{"formula": "amorphous In-Ga-Zn oxide (In:Ga:Zn = 2:3:1)", "case": "Ga atom (bonded to 4 O at 1.83 to 1.88 Å) (the 5th highest in coupling of 5 such), defect-free, quenched sample 3", "xc": "r²SCAN with semicore states", "remark": "such values missed their lab check; a learned potential made the glass", "⁷¹Ga quadrupole coupling constant (C_Q) [MHz]": -12.3}
{"formula": "interstitial H near the interface of SiO2 on GaN(1-100)", "case": "3.3 Å into the amorphous SiO2 from interface 1, bonded to 1 O at charge +1, bonded to 1 Si at charge -1", "xc": "TASK", "remark": "one site in one model; its depth differs with its charge; the same calculation in HSE06 missed its lab check", "effective correlation energy U (negative for negative-U behavior), charge state 0 [eV]": -3.78}
{"formula": "4H-carborundum", "case": "substitutional palladium on the silicon site (Pd_Si), 4H polytype, charge state -2, S = 1, at the hexagonal Si site, approximately C_3v symmetry", "xc": "PBEsol on HSE06 geometries", "remark": "the ground state is unsure", "N↑ − N↓ summed over all C atoms [electrons]": 1.07, "N↑ − N↓ summed over all Pd atoms [electrons]": 0.64, "N↑ − N↓ summed over all Si atoms [electrons]": 0.29}
{"formula": "Al2O3/SiO2/(001) Si heterostructure", "case": "Si dangling bond (backed by two Si and one O) (charge +1; 1.0 Å into the Si from the Si/SiO2 interface at the channel's upper face; nearest its centre are Si at 0.0 Å, O at 1.6 Å and Si at 2.3 Å) in a stack", "xc": "PBEsol on HSE06 geometries", "remark": "atoms' shifts narrowly missed their lab check; one small model of the interface", "defect-induced initial-state Si 2p CLS of a single atom at 0.0 Å from the centre of the defect [eV]": 1.44, "defect-induced initial-state O 1s CLS of a single atom at 1.6 Å from the centre of the defect [eV]": 1.05, "average initial-state Si 2p BE shift due to the defect for 2 atoms 2.3 Å from its center [eV]": 0.71, "defect-induced initial-state Si 2p CLS of a single atom at 3.1 Å from the centre of the defect [eV]": 0.55, "change in Si 2p binding energy on introducing the defect (initial-state model, single atom, lower in value of 2 kinds of site 3.3 Å from the defect centre) [eV]": 0.48, "defect-induced ΔEB(Si 2p) (initial state, one atom 3.3 Å from the defect center, higher of 2 distinct values there) [eV]": 0.54}
{"formula": "amorphous Ga-Zn oxide (Ga:Zn = 2:1)", "case": "Ga atom (bonded to 4 O at 1.83 to 1.88 Å) (the higher in coupling of 2 such), defect-free, quenched sample 8", "xc": "LAK on r²SCAN geometries", "remark": "such values missed their lab check; a learned potential made the glass", "⁷¹Ga quadrupole coupling constant (C_Q) [MHz]": 14.9}
{"formula": "baddeleyite (zirconium(IV) oxide)", "case": "aluminum-vacancy pair (Al_Zr–V_O), charge 0, spin 1/2, on the O site with 3 Zr at a mean 2.09 Å, about C1 symmetry, nucleus: O with 1 Al at 1.92 Å and 2 Zr at 2.04 to 2.07 Å, 3.7 Å from the atom with the most spin", "xc": "HSE06", "¹⁷O Fermi contact term [MHz]": -12.2, "anisotropic ¹⁷O hyperfine coupling constant b (A∥ = a + 2b) [MHz]": -2.17, "Voronoi atomic spin population ρ [electrons]": 0.035, "Ns↑ − Ns↓ in the atom's PAW sphere [electrons]": 0.001, "local p-channel spin population (PAW-sphere projection) [electrons]": 0.010}
{"formula": "bare Mo(110) slab", "case": "N atom (bonded to C and Ta, and to Mo of the surface) of intact adsorbed Ta(NtBu)(NEt2)3, at a coverage of 0.65/nm²", "xc": "RPBE ΔSCF on r²SCAN+rVV10 geometries", "remark": "its lab check passed, but had no case like this", "N 1s binding energy (referenced to the Fermi level, calibrated to one measured line) [eV]": 396.95}
{"formula": "the product complex of the gas-phase protolysis IrF6 + CH3SH → Ir(CH3S)F5 + HF", "case": "quartet", "xc": "r²SCAN-D4//ωB97X-D3(BJ)", "remark": "not checked against measurements; strong spin-orbit coupling is left out", "enthalpy minus the summed enthalpies of the isolated reactants, all at 298 K [kJ/mol]": -127.6}
{"formula": "a-Ga-Zn-O (cation ratio Ga:Zn = 5:1)", "case": "O atom (bonded to 2 Ga at 1.79 to 1.81 Å), quenched structure 3, no defects", "xc": "LAK on r²SCAN geometries", "remark": "such values missed their lab check; a learned potential made the glass", "C_Q(¹⁷O) [MHz]": -5.26}
{"formula": "hafnon (hafnium(IV) silicate)", "case": "titanium-vacancy pair (Ti_Hf–V_Si), charge -1, spin 1/2, about C2v symmetry, nucleus: Si with 4 O at 1.62 to 1.64 Å, 4.28 Å from the atom with the most spin, mean of 2 alike", "xc": "DD-PBE0 on HSE06 geometries", "remark": "the isotropic part lacks core polarization", "A_iso(²⁹Si) [MHz]": 0.63, "anisotropic HF interaction constant b for ²⁹Si (defined by A∥ = a + 2b) [MHz]": -0.13}
{"formula": "amorphous In-Zn oxide (In:Zn = 2:1)", "case": "In atom (bonded to 5 O; 2.73 Å from the defect) at an O vacancy holding one H (charge +1; as H on metal; the missing O was bonded to 3 In and 1 Zn; nearest metals In at 2.1 Å, Zn at 2.4 Å, In at 2.6 Å, In at 2.7 Å and In at 3.0 Å)", "xc": "r2SCAN", "remark": "such values missed their lab check, which had only other elements; a learned potential made the glass; includes a lasting rearrangement of the glass", "C_Q(¹¹⁵In) [MHz]": -353, "quadrupolar asymmetry parameter ηQ": 0.09}
{"formula": "bare tetragonal SrTiO3(001), SrO-ended", "case": "ordered monolayer of the phosphonic acid C18H39O3P (R-PO(OH)2 → RPO3H* + H*, R = octadecyl, H* on a surface anion)", "xc": "rev-vdW-DF2", "remark": "not checked against measurements; a small difference, which magnifies errors; at one density or more, protons moved, so the layer isn't quite the equation's product; at one density or more, includes a rearrangement of the surface", "reaction energy per additional molecule as coverage goes from 2.20 to 3.30 nm⁻² (negative if favourable) [eV]": -4.4, "reaction energy per additional molecule as coverage goes from 3.30 to 4.95 nm⁻² (negative if favourable) [eV]": -3.4}
{"formula": "MoP (molybdenum monophosphide)", "sg": "P-6m2", "case": "freestanding 0.65-nm-thick (11-20)-oriented thin film, slab of 4 atomic layers, ordered N adlayer (5.6 atoms/nm²) on the top surface, 300 K, transport along [0001]", "xc": "PBEsol on rescaled r²SCAN geometries", "remark": "not checked against measurements; functionals differ widely on its moments", "ballistic conductance per width G/W at -0.2 eV relative to the Fermi level [G₀/nm]": 4.56, "ballistic conductance per width G/W at -0.1 eV relative to the Fermi level [G₀/nm]": 5.31, "ballistic conductance per width G/W at +0.1 eV relative to the Fermi level [G₀/nm]": 4.87, "ballistic conductance per width G/W at +0.2 eV relative to the Fermi level [G₀/nm]": 5.08}
{"formula": "bare Al(111)", "case": "etch step CH3Cl(g) → CH3 (on 1 Al) + Cl (on 1 Al) (CH3Cl breaking its C-Cl bond), 1.10 nm² cell", "xc": "rev-vdW-DF2//r²SCAN+rVV10", "remark": "not checked against measurements", "ΔE_ads before reaction (negative if bound) [eV]": -0.26, "reaction energy from the separated reactants to the product [eV]": -1.75}
{"formula": "fluorinated monoclinic HfO2(-111), with 18.3 F per nm²", "case": "reaction Hf* + PMe3(g) → Hf(PMe3)* at a top Hf atom (originally bonded to 6 F; already out on the surface, 6.3 Å from its lattice site), in a rebuilt form of the surface, 1.31 nm² cell", "xc": "rev-vdW-DF2//r²SCAN+rVV10", "remark": "not checked against measurements; a state may be metastable; the surface has many rebuilt forms, and lower ones may exist; the surface is metastable, as it has a lower form", "energy change on ligand uptake [eV]": -1.47}
{"formula": "F⁻ attack on a GeH2(SiH3)-SiH3 cluster representing SiGe with Ge–Si bond rupture in aqueous medium", "case": "no explicit water beyond the model, etchant concentration 1 mol·L⁻¹, direct mechanism, no adduct formed", "xc": "ωB97M-V/C-PCM//B3LYP-D4", "remark": "this method missed its lab check; the change with temperature is unreliable; rough, as its top isn't a saddle; with so few waters the barrier may be far off; ωB97M-V's barriers for Ge and SiGe are far above those from measured etch rates", "common logarithm of the transition-state theory (TST) rate per bond per second in 1 molar etchant at 80 °C": -2.1}